Computed values

HSE06 hybrid DFT gives the Si_Y–N_O complex in bixbyite Y₂O₃ (charge +3, spin 1/2, on the Y site with 6 O at a mean 2.28 Å, about C1 symmetry, nucleus: Si with 3 O at 1.64 to 1.66 Å and 1 N at 1.81 Å, part of the defect, 1.81 Å from the atom with the most spin) a Voronoi spin population of the atom of 0.002 electrons, a s-projected spin magnetization within the atom's PAW sphere of -0.003 electrons, a p-orbital spin population in the atom's PAW sphere of -0.006 electrons and a d-projected spin magnetization within the atom's PAW sphere of 0.003 electrons.
r2SCAN on HSE06 geometries predicts that a silicon-site vacancy complexed with a vanadium-on-silicon substitution in 4H-SiC (4H polytype, charge -2, spin 1/2, on the hexagonal site of Si and the quasi-cubic site of Si, about C1 symmetry, nucleus: C with 3 Si at 1.82 to 1.83 Å, with the most spin) (remark: the ground state is unsure) has a Voronoi spin population of the atom of 0.598 electrons.